{"compound": "AlNi9B8", "space_group": "Cmcm, no. 63", "system": "(111) facet, terminated by Ni2B2 (out of Ni3B2), with Ni beneath", "method": "DFT (r2SCAN)", "work function [eV]": 5.08}
{"compound": "WFeBa2O6", "space_group": "R-3m, no. 166", "system": "neutral vacancy on the oxygen sublattice, O-rich environment, lattice site 18h, frac. coords 0.16 0.84 0.46", "method": "r2SCAN+U", "Δμ_tot [Bohr magnetons]": 0.0}
{"compound": "Ag2SiS3", "space_group": "P21/c", "system": "(010) surface, ending in Ag over S, half a plane of S, S, Si and Ag, from the bulk band edges", "method": "hybrid DFT (HSE06)", "valence band maximum below the vacuum level [eV]": 6.34}
{"compound": "MgHfRhIr", "space_group": "F-43m", "system": "(100) surface, ending in RhIr over MgHf", "method": "DFT (r2SCAN)", "work function [eV]": 4.30}
{"compound": "Ca2SiB2O7", "space_group": "P-421m, no. 113", "system": "vacancy on the silicon sublattice, optimal growth conditions for forming the defect", "method": "r2SCAN with HSE06 band edges", "remark": "further charges may be stable", "formation energy with the Fermi level at midgap [eV]": 3.21}
{"compound": "aluminum nitride", "space_group": "P42/mnm, no. 136", "system": "silicon at the nitrogen position, optimal growth conditions for forming the defect", "method": "r2SCAN with HSE06 band edges", "remark": "further charges may be stable", "E_f(q = +3, E_F = E_VBM) [eV]": -0.87, "E_f(q = +2, E_F = E_VBM) [eV]": 2.08, "E_f(q = +1, E_F = E_VBM) [eV]": 3.72, "E_f(q = 0, E_F = E_VBM) [eV]": 5.89, "E_f(q = -1, E_F = E_VBM) [eV]": 9.02}
{"compound": "Hf2(CN2)N2", "space_group": "P-3m1", "system": "interstitial N", "method": "r2SCAN with HSE06 band edges", "remark": "further charges may be stable", "(-/2-) defect level above the top of the valence band [eV]": 2.09, "(-/2-) defect level below the bottom of the conduction band [eV]": 1.45, "(2-/3-) defect level above the top of the valence band [eV]": 2.54, "(2-/3-) defect level below the bottom of the conduction band [eV]": 1.00}
{"compound": "antiperovskite Sr3SnO", "space_group": "Pm-3m", "system": "(111) surface, ending in half a plane of O over Sr3Sn", "method": "r2SCAN+rVV10", "γ_surf [J m⁻²]": 1.08}
{"compound": "GaMg2PN4", "space_group": "Pmn21, no. 31", "system": "cobalt at the magnesium position, optimal growth conditions for forming the defect", "method": "r2SCAN with HSE06 band edges", "E_f(q = +2, E_F = E_VBM) [eV]": 0.43, "E_f(q = +1, E_F = E_VBM) [eV]": 0.25, "E_f(q = 0, E_F = E_VBM) [eV]": 1.45, "E_f(q = -1, E_F = E_VBM) [eV]": 4.99, "E_f(q = -2, E_F = E_VBM) [eV]": 9.60}
{"compound": "VTi7N8", "space_group": "Fm-3m, no. 225", "system": "isolated Sr solute atom", "method": "DFT (r2SCAN)", "remark": "it replaces V", "solution enthalpy at the solid solubility limit [eV]": 3.86, "volume change [Å³ per solute atom]": 13.6}
{"compound": "Sb3AsTe6", "space_group": "P21/m, no. 11", "system": "(001) facet, Te-terminated, with Sb, Te and Te beneath, from the bulk band edges", "method": "hybrid DFT (HSE06)", "electron affinity [eV]": 4.24}
{"compound": "BeHgSe2", "space_group": "Pna21, no. 33", "system": "vacancy on the beryllium sublattice", "method": "r2SCAN with HSE06 band edges", "300 K emission peak width (FWHM) for capture of a CBM electron by the -1 charge state [eV]": 0.38}
{"compound": "GaInSb (62.2% Ga)", "space_group": "F-43m, no. 216", "system": "disordered solid solution", "method": "r2SCAN+rVV10", "⟨d_NN(Ga–Sb)⟩ [Å]": 2.66, "⟨d_NN(In–Sb)⟩ [Å]": 2.80}
{"compound": "monticellite (calcium magnesium orthosilicate)", "system": "neutral vacancy on the oxygen sublattice, Wyckoff 4c, x = 0.42, y = 0.25, z = 0.25, oxygen-rich", "method": "DFT (r2SCAN)", "defect formation enthalpy ΔH_f [eV]": 6.24}
{"compound": "beta-VBaSi2O7", "system": "(101) facet, O-terminated, with O and V beneath", "method": "r2SCAN+U", "energy of occupied surface states above the valence band maximum [eV]": 0.21, "scalar surface stress ½ Tr f (positive if tensile) [N/m]": -0.7}
{"compound": "BiVO4", "space_group": "Pbcn", "system": "interstitial O", "method": "r2SCAN with HSE06 band edges", "number of unpaired spins in charge state +2": 2, "number of unpaired spins in charge state +1": 1, "number of unpaired spins in charge state 0": 0.00, "number of unpaired spins in charge state -2": 0.00}